* unsupported (111) nanosheet comprising 6 cationic layers of orthorhombic Pca21-Hf0.5Zr0.5O2, polar axis c, Hf and Zr in alternate planes, with 1 × (OH⁻ added on the positive face and H⁺ added on the negative face), doped with 1 Ti for Hf per 45 Å² cell, dopants in the outermost cation layer at the polarization's positive face: r2SCAN+rVV10 (remark: not checked against measurements; sensitive to the arrangement of H; the k-mesh can miss a band edge) ionisation energy (polarization's positive face) 6.70 eV, ionisation energy (polarization's negative face) 5.97 eV, electron affinity (polarization's positive face) 3.28 eV, electron affinity (polarization's negative face) 2.55 eV, calculated band gap (counting any surface states) 3.42 eV
* free-standing (110)-cut membrane of rutile-structured GeO2 (P42/mnm) comprising 4 cationic layers, 2×1 cell, with 1 × (3 O replaced by 2 N) on each face per 36 Å² cell: one-shot HSE06 on r2SCAN+rVV10 orbitals and geometries (remark: this method missed its lab check; the k-mesh can miss a band edge) ionisation energy (from the bulk band edge, mean of both faces) 9.07 eV
* unsupported (111) nanosheet comprising 6 cationic layers of orthorhombic Pca21-HfO2, polar axis c, with 1 × (OH⁻ added on the positive face and H⁺ added on the negative face), doped with 2 N for O and 1 O vacancy per 45 Å² cell, dopants in the middle layers: r2SCAN+rVV10 (remark: not checked against measurements; the doped film is only metastable; sensitive to the arrangement of H; the k-mesh can miss a band edge) ionisation energy (polarization's positive face) 6.52 eV, ionisation energy (polarization's negative face) 5.86 eV, electron affinity (polarization's positive face) 2.35 eV, electron affinity (polarization's negative face) 1.69 eV, calculated band gap (counting any surface states) 4.17 eV
* substrate-free ZrO2 film 6 cation layers thick, cut parallel to the (001) plane of the antipolar Pbca crystal, indexed on a 10.1 × 5.3 × 5.1 Å cell, bare, doped with 1 La for Zr and 1 interstitial H per 53 Å² cell, dopants in the middle layers: r2SCAN+rVV10 (remark: not checked against measurements; the k-mesh can miss a band edge) ionisation energy (face with the higher vacuum level) 6.98 eV, ionisation energy (face with the lower vacuum level) 6.51 eV, electron affinity (face with the higher vacuum level) 3.34 eV, electron affinity (face with the lower vacuum level) 2.87 eV, calculated band gap (counting any surface states) 3.64 eV
* unsupported (010) nanosheet comprising 6 cationic layers of orthorhombic Pca21-Hf0.5Zr0.5O2, polar axis c, Hf and Zr in alternate planes, 2×1 cell, bare, doped with 1 Si for Hf per 53 Å² cell, dopants in the outermost cation layer: one-shot HSE06 on r2SCAN+rVV10 orbitals and geometries (remark: not checked against measurements; the k-mesh can miss a band edge) ionisation energy (face near the dopants) 8.67 eV, ionisation energy (far face) 8.84 eV, electron affinity (face near the dopants) 3.26 eV, electron affinity (far face) 3.43 eV, calculated band gap (counting any surface states) 5.41 eV
* substrate-free Hf0.5Zr0.5O2 film 6 cation layers thick, cut parallel to the (001) plane of the antipolar Pbca crystal, indexed on a 10.0 × 5.2 × 5.1 Å cell, Hf and Zr in alternate planes, with 2 × (O replaced by 2 F) on each face per 53 Å² cell: one-shot HSE06 on r2SCAN+rVV10 orbitals and geometries (remark: not checked against measurements; the k-mesh can miss a band edge) ionisation energy (mean of both faces) 9.27 eV, electron affinity (mean of both faces) 3.33 eV, calculated band gap (counting any surface states) 5.94 eV
* a free-standing (0001) film of 2 cation layers cut from wurtzite (P63mc) AlN, 2×2 cell, with 3 × (OH⁻ added on the positive face and H⁺ added on the negative face) per 33 Å² cell: one-shot HSE06 on r2SCAN+rVV10 orbitals and geometries (remark: this method missed its lab check; it may have no barrier to the lower form; sensitive to the arrangement of H; only metastable; the k-mesh can miss a band edge) ionisation energy (from the bulk band edge, polarization's positive face) 7.53 eV, ionisation energy (from the bulk band edge, polarization's negative face) 5.40 eV
* a free-standing (100) film of 6 cation layers cut from β (C2/m) Ga2O3, indexed on a 12.2 × 3.0 × 5.8 Å cell, 2×1 cell, bare, doped with 1 Al for Ga per 35 Å² cell, dopants in the middle layers: r2SCAN+rVV10 (remark: not checked against measurements; the k-mesh can miss a band edge) ionisation energy (face with the higher vacuum level) 7.34 eV, ionisation energy (face with the lower vacuum level) 7.22 eV, electron affinity (face with the higher vacuum level) 4.44 eV, electron affinity (face with the lower vacuum level) 4.32 eV, calculated band gap (counting any surface states) 2.90 eV
* unsupported (001) nanosheet comprising 6 cationic layers of orthorhombic Pca21-ZrO2, polar axis c, with 2 NH3 taken up on each face per 27 Å² cell, faces named by its polarization as cut: HSE06 on r2SCAN+rVV10 geometries (remark: not checked against measurements; the film left that phase as it relaxed, and what it became depends on the search; sensitive to the arrangement of H; the k-mesh can miss a band edge) ionisation energy (polarization's positive face) 5.04 eV, ionisation energy (polarization's negative face) 5.03 eV
* unsupported (001) nanosheet comprising 6 cationic layers of orthorhombic Pca21-ZrO2, polar axis c, 1×2 cell, with 2 × (OH⁻ added on the positive face and H⁺ added on the negative face), doped with 1 Sn for Zr per 53 Å² cell, dopants in the outermost cation layer at the polarization's positive face: r2SCAN+rVV10 (remark: not checked against measurements; sensitive to the arrangement of H; the k-mesh can miss a band edge) ionisation energy (polarization's positive face) 6.83 eV, ionisation energy (polarization's negative face) 5.91 eV, electron affinity (polarization's positive face) 3.45 eV, electron affinity (polarization's negative face) 2.53 eV, calculated band gap (counting any surface states) 3.39 eV
* freestanding Al2O3 thin film with (001) surfaces and 6 cation layers derived from the bulk θ structure (C2/m), indexed on a 11.8 × 2.9 × 5.6 Å cell, bare: one-shot HSE06 on r2SCAN+rVV10 orbitals and geometries (remark: this method missed its lab check; the k-mesh can miss a band edge) ionisation energy (from the bulk band edge, mean of both faces) 10.97 eV
* a free-standing (-111) film of 6 cation layers cut from monoclinic (P21/c) Hf0.5Zr0.5O2, Hf and Zr in alternate planes, bare, doped with 2 Nd for Hf and 1 O vacancy per 44 Å² cell, dopants in the second cation layer: r2SCAN+rVV10 (remark: not checked against measurements; includes a move of the O vacancy to the surface; the k-mesh can miss a band edge; 4f levels left out) ionisation energy (face near the dopants) 6.65 eV, ionisation energy (far face) 6.82 eV, electron affinity (face near the dopants) 2.61 eV, electron affinity (far face) 2.77 eV, calculated band gap (counting any surface states) 4.04 eV
* unsupported 6-cation-layer slab model of the (100) surface of cubic fluorite CeO2 (Fm-3m), with 1 HCl taken up on each face per 29 Å² cell: HSE06 on r2SCAN+rVV10 geometries (remark: not checked against measurements; sensitive to the arrangement of H; the k-mesh can miss a band edge) ionisation energy (mean of both faces) 8.49 eV, electron affinity (mean of both faces) 5.41 eV, calculated band gap (counting any surface states) 3.08 eV
* unsupported (100) nanosheet comprising 6 cationic layers of orthorhombic Pca21-HfO2, polar axis c, 1×2 cell, bare, doped with 2 Lu for Hf and 1 O vacancy per 51 Å² cell, dopants in the outermost cation layer: r2SCAN+rVV10 (remark: not checked against measurements; the doped film is only metastable; the k-mesh can miss a band edge; 4f levels left out) ionisation energy (face near the dopants) 6.97 eV, ionisation energy (far face) 7.67 eV, electron affinity (face near the dopants) 3.12 eV, electron affinity (far face) 3.82 eV, calculated band gap (counting any surface states) 3.85 eV
* unsupported (111) nanosheet comprising 6 cationic layers of orthorhombic Pca21-HfO2, polar axis c, with 1 × (OH⁻ added on the positive face and H⁺ added on the negative face), doped with 1 Si for Hf per 45 Å² cell, dopants in the middle layers: r2SCAN+rVV10 (remark: not checked against measurements; sensitive to the arrangement of H; the k-mesh can miss a band edge) ionisation energy (polarization's positive face) 6.53 eV, ionisation energy (polarization's negative face) 5.63 eV, electron affinity (polarization's positive face) 2.40 eV, electron affinity (polarization's negative face) 1.50 eV, calculated band gap (counting any surface states) 4.13 eV
* free-standing (-111) slab of monoclinic (P21/c) ZrO2 with 6 cation layers, with 2 H2O taken up on each face, doped with 1 Sr for Zr and 1 O vacancy per 44 Å² cell, dopants in the second cation layer: r2SCAN+rVV10 (remark: not checked against measurements; sensitive to the arrangement of H; the k-mesh can miss a band edge) ionisation energy (face near the dopants) 6.03 eV, ionisation energy (far face) 6.64 eV, electron affinity (face near the dopants) 2.14 eV, electron affinity (far face) 2.76 eV, calculated band gap (counting any surface states) 3.89 eV
* unsupported (001) nanosheet comprising 6 cationic layers of orthorhombic Pca21-Hf0.5Zr0.5O2, polar axis c, Hf and Zr in alternate planes, 1×2 cell, with 2 × (OH⁻ added on the positive face and H⁺ added on the negative face), doped with 2 Sm for Hf and 1 O vacancy per 53 Å² cell, dopants in the outermost cation layer at the polarization's negative face: r2SCAN+rVV10 (remark: not checked against measurements; includes a lasting rearrangement of the host; sensitive to the arrangement of H; the k-mesh can miss a band edge; 4f levels left out) ionisation energy (polarization's positive face) 6.78 eV, ionisation energy (polarization's negative face) 6.54 eV, electron affinity (polarization's positive face) 2.64 eV, electron affinity (polarization's negative face) 2.40 eV, calculated band gap (counting any surface states) 4.14 eV